Calculated properties

Compound; Symmetry; Case; experimental value; Theory; Remark; Result
yuanjiangite (AuSn); -; -; -; DFT (PBEsol); -; incompressibility 90 GPa
Br2Cs2I4Sn; Imm2, no. 44; +1.6% axial strain in the [001] direction; -; DFT (PBE); -; "lattice parameter a 8.408 Å; unit-cell edge length b 11.71 Å; c 8.476 Å; calculated density 4.188 g/cc; average nearest-neighbor distance 3.106 Å; min. Cs–1NN distance 4.161 Å"
CdO3Zn2; P3m1, no. 156; -2% biaxial strain parallel to (0001); -; MACE-MPA-0 (machine-learned potential); -; V/N 13.5 Å3/atom
CdHg4S5; R3m, no. 160; -; -; PW91; doubtful: so small a gap may close between the k-points; computed energy gap 0.03 eV
Ni2AuSn; P4/mmm; -; -; DFT (PBEsol); -; DOS near E_F (about ±0.4 eV) 0.615 states/eV per atom
Sb2O3; P-3m1; -; Sb2O3 (valentinite, Pccn): density = 5.67 g/cm³; DFT (r2SCAN); -; "calculated density 6.857 g/cc; average nearest-neighbor distance 2.238 Å; lattice parameter a 3.807 Å; c 5.624 Å; mean bond length between the Sb site and its 7 nearest neighbours 2.410 Å"
S2Se3Te3Ti4; P3m1, no. 156; -; -; DFT-LDA; -; E_form -0.97 eV per atom
GaInO6Sc2; R3, no. 146; +1.5% biaxial strain parallel to (0001); -; DFT-LDA; doubtful; orientationally averaged effective hole mass (harmonic average) 2.454 m_e
MgO2Zn; P4/mmm, no. 123; +2% axial strain in the [100] direction; -; rigid-ion Morse (force field); -; "energy relative to the unstrained structure 2.993 meV per atom; uniaxial stress (tension positive) 5.083 GPa"
Fe4STe3; Amm2; -; -; PW91; -; "DOS near E_F (about ±0.2 eV) 0.734 states/eV per atom; spin polarisation of the electronic states near the Fermi level -2.68 %; largest local magnetic moment (spin contribution) 1.804 Bohr magnetons"
anatase O2Ti; -; +2% biaxial strain parallel to (001); -; Buckingham (force field); -; wavenumber of the lowest-lying optical phonon at the Brillouin zone centre (negative if imaginary) 228.2 cm⁻¹
MnPSe3; R-3, no. 148; under 2 GPa pressure; -; rev-vdW-DF2; -; V/N 21.5 Å3/atom
CoFePd; P3m1, no. 156; +1% axial strain in the [0001] direction; -; DFT (PBEsol); -; total magnetic moment per atom 1.56 μB per atom
As2LaPd2; I4/mmm, no. 139; -; -; PET-OMAD-S (machine-learned potential); -; wavenumber of the lowest-lying optical phonon at the Brillouin zone centre (negative if imaginary) 31.24 cm⁻¹
Li2ThN2; P-3; -; -; DFT (PBEsol); -; "wavenumber of the lowest-lying optical phonon at the Brillouin zone centre (negative if imaginary) 22.34 cm⁻¹; mean electronic dielectric constant ε_∞ 7.132; long-wavelength refractive index n_∞ averaged over polarisation directions 2.671; optical anisotropy Δn (n_e − n_o) -0.399"
CrCs2P4Zn3; C222, no. 21; -; -; DFT (PBE); -; total magnetic moment per atom 0.00 μB per atom
O5TaV; Cm, no. 8; -; -; DFT (PBEsol); -; "min. Ta–1NN distance 1.860 Å; first-shell Ta bond distance (max.) 2.123 Å"
ReZn; Pm-3m, no. 221; using the MnZn cell parameters; -; DFT (r2SCAN); -; "DOS near E_F (about ±0.2 eV) 0.893 states/eV per atom; Fermi-surface average of v_F 5.544 10⁵ m/s"
InGa4Al3N8; Cm; +1% uniaxial strain along [001]; -; DFT (PBE); -; "orientationally averaged effective hole mass (harmonic average) 0.649 m_e; energy relative to the unstrained structure 0.933 meV per atom; uniaxial stress (tension positive) 2.635 GPa"
SnHfO4; P-421m; +3% uniaxial strain along [110]; -; DFT (r2SCAN); -; average lateral strain -0.402 %
Y2ScInN4; I4/mmm; +2% biaxial strain in the (110) plane, other dimensions held; -; revPBE; -; computed energy gap 0.21 eV
AlIn3PSb3; R3m, no. 160; -; -; PET-OMat-S+D3(BJ) (machine-learned potential); -; wavenumber of the lowest-lying optical phonon at the Brillouin zone centre (negative if imaginary) 38.47 cm⁻¹
Mo2N3W; C2/m, no. 12; sheared by +4.5% between the [001] and [010] axes; -; DFT (PBE); -; computed energy gap 0.00 eV
OsRuAl4; C2/m; -; -; PET-MAD-S 1.6 (machine-learned potential); -; V/N 13.8 Å3/atom